Computed values

rev-vdW-DF2//r2SCAN+rVV10 predicts that the etch step (*CH2)2(*O)SiF + CH3F(g) → (*CH2)2SiF2 + *OCH3 (CH3F breaking the Si-O back bond; CH2 in place of two of the site's O neighbours) on low-cristobalite SiO2(101) carrying 4.9 single silanol (≡Si–OH) sites per nm² (cell area 1.63 nm²) (remark: not checked against measurements) has a reaction energy (from the separated reactants to the product) of 0.60 eV.
r2SCAN on HSE06 geometries gives F(O)-Mg(Al) in theta-aluminum oxide [C2/m] (charge +1, spin 1/2, on the O site with 3 Al at a mean 1.83 Å and the Al site with 6 O at a mean 1.93 Å, about C1 symmetry, nucleus: F with 2 Al at 1.78 to 2.09 Å and 1 Mg at 2.13 Å, part of the defect, 3.11 Å from the atom with the most spin) (remark: HSE06, which gave the structure, may spread the hole too far; in a test radical the isotropic part was over 25% off the all-electron value) an isotropic ¹⁹F hyperfine coupling a of -3.26 MHz and an axial ¹⁹F hyperfine coupling b (A∥ = a + 2b) of 0.93 MHz.
PBEsol on r2SCAN+rVV10 geometries predicts that a polar o-phase (Pca21) HfO2 (010) film with 6 layers of metal ions and vacuum on both sides (c-axis polarization, 2 HCl added to each side of the slab, in-plane cell area 26 Å²) (remark: not checked against measurements; the bare film is only metastable) has an energy change from the bare film (per HCl taken up, negative if favorable) of -1.792 eV.
RPBE//rev-vdW-DF2 predicts that SiH3CH3* dissociation to SiH2CH3* + H* on the (112) face of Si-terminated tetragonal WSi2 carrying 4.8 CH3 per nm² (supercell area of 1.24 nm²) (remark: the surface itself rearranges; the layer rearranges into a higher form than its reference, and a lower one may exist; the barrier may be too low, as DFT didn't follow the whole path; DFT didn't follow the whole path) has a reverse activation barrier from the separately adsorbed products of 1.25 eV and an energy of the transition state relative to the gas-phase reactant of 1.92 eV.
optB88-vdW//rev-vdW-DF2 predicts that the reaction Al(N(CH3)3)* → Al* + N(CH3)3* on Al/Cu-terminated η2-CuAl(001) (axes b < c < a) (remark: this method puts whole depositions too far uphill) has a reaction energy (each species adsorbed separately) of -0.16 eV.
HSE06 ΔSCF on r2SCAN+rVV10 geometries gives a surface C atom (bonded to 3 Si, and to C of the adsorbate; level with the adsorbate-free surface's top heavy atom) beside reacted acetic acid (split into C2H3O2 (on C and Si) and H (on C)) on clean (11-20) surface of the 4H polytype of SiC (surface concentration Γ = 0.93 nm⁻²) (remark: other products may be lower) a core-level C 1s binding energy (from the vacuum level of the adsorbate-free surface, calibrated to one measured line) of 289.17 eV and a core-level C 1s binding-energy shift (relative to the substrate's own line) of 1.28 eV.
rev-vdW-DF2 predicts that O2 adsorbed on Ir(211) precovered with 1.8 CH2CHCH2 per nm² (1.09 nm² cell) has a shortest bond from adsorbate O to surface Ir of 1.94 Å and a O-O bond length within the adsorbate of 1.44 Å.
r²SCAN predicts that Zn on Ti's site in anatase TiO2 [I41/amd] (charge 0) (remark: such values missed their lab check, which had only other elements; metastable, as the same atoms form a lower defect) has an initial-state Ti 2p binding-energy shift from the perfect crystal (mean over 2 atoms 3.0 Å from the defect's centre, the lower in value of 2 sorts there) of -0.23 eV, an initial-state Ti 2p binding-energy shift from the perfect crystal (one atom 3.0 Å from the defect's centre, the higher in value of 2 sorts there) of -0.17 eV, an initial-state Ti 2p binding-energy shift from the perfect crystal (one atom 3.2 Å from the defect's centre) of -0.49 eV, an initial-state Ti 2p binding-energy shift from the perfect crystal (one atom 3.7 Å from the defect's centre, the lower in value of 2 sorts there) of -0.28 eV and an initial-state Ti 2p binding-energy shift from the perfect crystal (mean over 2 atoms 3.7 Å from the defect's centre, the higher in value of 2 sorts there) of -0.18 eV.
r²SCAN gives an O atom (bonded to 4 Zn; 3.32 Å from the defect) at an O vacancy holding one H (charge +1; as H on metal; the missing O was bonded to 4 Zn; nearest metals Zn at 1.9 Å, Zn at 2.0 Å, Zn at 2.1 Å, Zn at 2.7 Å and Zn at 3.4 Å) in indium zinc oxide (amorphous, 1 In per 3 Zn) (remark: not checked against measurements; a learned potential made the glass; without the cell's charged background, about 0.2 eV higher per unit of positive charge; with the core hole its sign may differ) an initial-state O 1s binding-energy shift (relative to its element's mean in the defect-free film) of 0.48 eV and an initial-state O 1s binding-energy shift (relative to the same atom without the defect) of 0.25 eV.
PBEsol on r2SCAN geometries gives the O knock-on in InGaZnO4 (IGZO) (layered Ga/Zn-ordered structure (b < a < c), 2 Ga + 2 Zn bonded neighbours, 182-atom box, T = 0 K, kick [-0.03 -1 -0.16], 44° off the nearest bond direction, miss distance 0.7 Å to the Ga atom 3.9 Å ahead, single 17.2 eV run) (remark: not checked against measurements; may be off, as a trajectory didn't conserve energy well; may depend on the k-points and the cell's size) a potential energy over the perfect crystal's (at the trajectory's highest frame) of 11.17 eV.
BEEF-vdW on rescaled rev-vdW-DF2 geometries gives Zr in place of one Si atom in the top plane of the Co/Si-terminated CoSi2(110) surface (remark: the same calculation in rev-vdW-DF2 missed its lab check on pure metals) a substitution energy (Zr taken from solid Zr, Si returned to solid Si) of -0.26 eV and a segregation energy (from the like site 3.8 Å deep, negative if this site is favored) of -0.71 eV.
DD-RSH-CAM predicts that Ag(i) in YAG (YAG) (remark: a lower state may be missing; this method missed its lab check on levels) has a zero phonon line (electron capture at charge +2) of 5.76 eV, a relaxation energy (electron capture at charge +2) of 1.31 eV, a mean phonon energy (electron capture at charge +2) of 71 meV, a lower bound on the Huang Rhys factor (electron capture at charge +2) of 18.5, a classical barrier to nonradiative capture (electron capture at charge +2) of 3.79 eV and an emission peak if radiative (electron capture at charge +2) of 4.45 eV.
optB88-vdW//rev-vdW-DF2 predicts that Sc(N(CH3)2)3 adsorbed on Al/Sc-terminated Al3Sc(111) precovered with 6.9 CH3 per nm² (supercell area of 2.03 nm²) (remark: the same calculation in rev-vdW-DF2 missed its lab check on clean surfaces; it binds differently on the clean surface) has a change in adsorption energy from the clean surface (positive if weaker) of 1.44 eV.
r2SCAN-D4/SMD//B3LYP-D4 predicts that the reaction of H3PO4 with Si(OH)3–OSiH3 (model compound for SiO2) that cleaves the Si–O linkage in aqueous solution (associative pathway, 4 additional explicit waters, etchant concentration 1 mol/L) (remark: this method missed its lab check; the change with temperature is unreliable) has a log10 of the Eyring rate per bond in s⁻¹ (80 °C, 1 mol/L of etchant) of 2.6 and a log10 of the Eyring rate per bond in s⁻¹ (160 °C, 1 mol/L of etchant) of 2.3.
r2SCAN+rVV10 predicts that a single Hf adatom on bare TaC(100) has a distance to the nearest C atom (at its lowest site) of 2.04 Å, a height above the clean surface's outermost atom (at its lowest site) of 1.98 Å, a Bader charge (at its lowest site) of 0.67 e and a magnitude of its Hirshfeld spin moment (at its lowest site) of 0.74 μB.
HSE gives Ca on Ga's site next to Li on Ga's site in β-Ga2O3 [C2/m] (charge 0, spin 1/2, on the Ga site with 4 O at a mean 1.84 Å and the Ga site with 6 O at a mean 2.00 Å, about C1 symmetry, nucleus: Ga with 4 O at 1.79 to 2.00 Å, 2.77 Å from the atom with the most spin) a quadrupole coupling eQVzz/h of ⁶⁹Ga of 59.2 MHz, a field-gradient asymmetry η of 0.73, a net spin on the atom (in its Voronoi cell) of -0.002 electrons, a net s spin on the atom (in its PAW sphere) of -0.002 electrons, a net p spin on the atom (in its PAW sphere) of -0.003 electrons and a net d spin on the atom (in its PAW sphere) of 0.002 electrons.
PBEsol ΔSCF on HSE06 geometries predicts that a Si atom (bonded to 3 O at 1.69 to 1.75 Å and 1 Hf at 2.69 Å; 1.4 Å from the defect's centre; 0.6 Å into the amorphous SiO2 from the interface) at an O vacancy (charge -1; spin moment 1 μB; 0.6 Å into the amorphous SiO2 from the interface) in a stack of monoclinic HfO2(001) film on an amorphous SiO2 substrate (remark: atoms' shifts narrowly missed their lab check; one small model of the interface; the mean of any spin-split line; the frozen core made Si's shifts 12% too large in test molecules) has a core-level Si 2p binding-energy shift (relative to the mean line inside the amorphous SiO2 without the defect) of -2.60 eV.
r2SCAN+rVV10 predicts that a shorted capacitor with a tetragonal BaTiO3 (001) ferroelectric layer (P4mm) on SrRuO3(001) with SrO termination and under Ir(001) (17 cation planes thick, ending in TiO2, cubic perovskite SrRuO3 and fcc Ir strained to fit the film, abrupt single-domain model, polarized away from the top interface, reached by spontaneous reversal from the opposite polarity, at the interface that the polarization points away from) (remark: not checked against measurements) has an areal density of contacts from the film's O to the electrode's Ir of 12.7 per nm², a shortest length of contacts from the film's O to the electrode's Ir of 2.04 Å, a mean length of contacts from the film's O to the electrode's Ir of 2.05 Å, an areal density of contacts from the film's Ti to the electrode's Ir of 25.4 per nm², a shortest length of contacts from the film's Ti to the electrode's Ir of 2.87 Å and a mean length of contacts from the film's Ti to the electrode's Ir of 2.87 Å.
DD-r2SCAN predicts that B(Si)-C(Si) in β-silicon nitride (net magnetization 2 μB (q = +1), 1 μB (q = 0), metastable geometry for q = 0) (remark: such values missed their lab check) has a vertical emission energy if radiative (electron capture at charge +1) of 4.38 eV, a vertical photoionization energy (electron release from charge 0) of 6.55 eV, a vertical emission energy if radiative (hole capture at charge 0) of 0.40 eV and a vertical photoionization energy (hole release from charge +1) of 2.57 eV.
HSE06 on r2SCAN geometries gives an O atom (bonded to 4 Zn; 3.14 Å from the defect) at interstitial H (charge +1; as a hydroxyl; nearest metals Zn at 2.3 Å, Zn at 2.3 Å, Zn at 2.6 Å, Zn at 2.6 Å and Zn at 2.7 Å) in indium zinc oxide (amorphous, 1 In per 5 Zn) (remark: such values missed their lab check; a learned potential made the glass) a quadrupole coupling C_Q of ¹⁷O of 3.26 MHz.
optB88-vdW//rev-vdW-DF2 gives silicon adatom on silicon-precovered ruthenium (0001) (12.6 × 10¹⁴ preadsorbed atoms/cm²) (supercell area of 1.59 nm²) (remark: the same calculation in rev-vdW-DF2 missed its lab check on clean surfaces; the layer has a lower arrangement that the search missed; the search may have missed a lower arrangement of the layer) a formation energy (against SiH4(g) and H2(g)) of -0.67 eV.
HSE predicts that C_O-H complex near the a-Al2O3/a-InGa3Zn2O8 interface (in the amorphous InGa3Zn2O8, 1.8 Å away from interface 1) (remark: one site in one model; this method missed its lab check) has an isotropic C-13 hyperfine coupling of the atom with the most spin (charge state 0) of 66.8 MHz.
HSE06 + one-dimensional multiphonon theory gives v(Hf) in ordered Hf0.5Zr0.5O2 [Pc] (spin-polarized, total moment 1 μB at charge state -1 and 0 μB at charge state -2) (remark: the host also self-traps holes; from an extrapolated curve; near or past the s-wave limit, so it only shows fast capture; such values missed their lab check badly, and real capture can be far faster) a direct multiphonon capture cross-section at 300 K (hole capture at charge -2) of 2.5e-14 cm², a direct multiphonon capture cross-section at 150 K (hole capture at charge -2) of 3.5e-14 cm², a direct multiphonon capture cross-section at 450 K (hole capture at charge -2) of 2.2e-14 cm², a direct multiphonon capture coefficient at 300 K (hole capture at charge -2) of 1.8e-07 cm³/s and an activation energy of the capture cross-section near 300 K (hole capture at charge -2) of -0.01 eV.
rev-vdW-DF2 gives a Pb adatom on bare RuAl(110) a distance to the nearest Ru atom (at its lowest site) of 2.73 Å, a height above the clean surface's outermost atom (at its lowest site) of 2.24 Å, a Bader charge (at its lowest site) of 0.29 e and a magnitude of its Hirshfeld spin moment (at its lowest site) of 0.00 μB.